formula; system; theory; remark; result
rock salt Al0.75Sc0.25N with Zn on 4.17% of the cation sites and Si on 4.17% of the cation sites; stress-free, one quasi-random Al32Sc12Si2Zn2N48 cell; r2SCAN+rVV10; not checked against measurements; lattice constant a 4.173 Å
missing O atom with H added, near the boundary of amorphous HfO2 on amorphous InGaZnO4; 0.8 Å deep in a-InGaZnO4, measured from interface 1; HSE06; "one site in one model; a nearby site is lower; a lower state of another sort isn't counted; includes a wider rearrangement of the stack; a lower structure may be missing; the passivant doesn't stay bonded at the defect; not checked against measurements"; passivation reaction energy (negative if exothermic) exchanging atoms with H2 molecules (Fermi level at mid-gap of amorphous InGaZnO4) -2.35 eV
Si–Si cleavage through NH3-assisted water attack on SiH2F-SiH3 (a molecular model of silicon) in aqueous solution; 3 additional explicit H₂O, etchant at 1 mol L⁻¹, associative reaction path; PBE0-D3(BJ)/SMD//B3LYP-D4; this method missed its lab check; "Gibbs energy of the reactant complex relative to the separated reactants (25 °C) 26.8 kJ/mol; Gibbs energy of the first transition state relative to the separated reactants (Si-O forms and 2 H transfers, 25 °C) 32.6 kJ/mol; Gibbs energy of the first intermediate relative to the separated reactants (adduct, 25 °C) 13.3 kJ/mol; Gibbs energy of the second transition state relative to the separated reactants (Si-Si breaks, 25 °C) 40.4 kJ/mol; Gibbs energy of the second intermediate relative to the separated reactants (with the bond broken and a new group on the center, 25 °C) 27.9 kJ/mol; Gibbs energy of the product complex relative to the separated reactants (25 °C) -83.6 kJ/mol"
In-Ga-Zn oxide (amorphous, 1:1:2 metal atomic ratio); O atom (neighbours Ga at 1.86 Å (which has 4 O), Zn at 1.94 Å (4 O), Zn at 2.01 Å (4 O), In at 2.32 Å (6 O)), defect-free quenched configuration #7, spectral broadening 1 eV, measured ZnO peak used as the energy calibration standard; LAK with a full core hole on r2SCAN geometries; "such values missed their lab check; a learned potential made the glass"; "onset of the O K-edge absorption (where the cross-section reaches 0.25 Mb) 532.75 eV; centroid of the O K-edge absorption (over 528 to 548 eV) 538.45 eV; peak energy of the O K-edge absorption (1st of 2 peaks) 534.6 eV; peak energy of the O K-edge absorption (2nd of 2 peaks) 537.4 eV"
Pb-doped brookite TiO2 (1 Pb on Ti sites and 1 oxygen vacancy per 8 f.u.); stress-free, lowest-energy arrangement identified; HSE06 on r2SCAN+rVV10 geometries; "the same calculation in r2SCAN+rVV10 missed its lab check; the rutile cell is partly reconstructed; these methods wrongly put other TiO2 phases below rutile; the brookite cell's phonons weren't tested"; energy relative to the rutile phase -36.5 meV per formula unit
isolated slab of 6 cation layers cleaved from bulk Fm-3m fluorite CeO2 parallel to (100); Cl substituted for O at 2 Cl per O, 1 O replaced per 29 Å² on each face; HSE06 on r2SCAN+rVV10 geometries; "not checked against measurements; the k-mesh can miss a band edge"; "ionisation energy (mean of both faces) 8.79 eV; electron affinity (mean of both faces) 6.30 eV; calculated band gap (counting any surface states) 2.49 eV"
reaction 28/5 CuAl(s) + [CuCl]4(g) → 16/15 Cu9Al4(s) + 4/3 AlCl3(s); -; rev-vdW-DF2; this method missed its lab check, putting depositions too far uphill; "electronic reaction energy -6.67 eV; reaction free energy with each gas at 1 bar (200 °C) -5.39 eV; reaction free energy with each gas at 1 bar (300 °C) -5.14 eV; reaction free energy with each gas at 1 bar (400 °C) -4.90 eV"
one O2 molecule on free-standing monolayer h-BN with a triangular 16-atom hole (ten B and six N) whose 12 rim atoms are replaced by O; held in the shallow physisorption minimum on the upper side, the relaxed defect lacking up-down symmetry; HSE06-D3(BJ) on r2SCAN+rVV10 geometries; -; "net spin moment 2 μB; calculated gap between the filled and empty levels at Γ (in a periodic sheet of 112 atoms) 4.87 eV"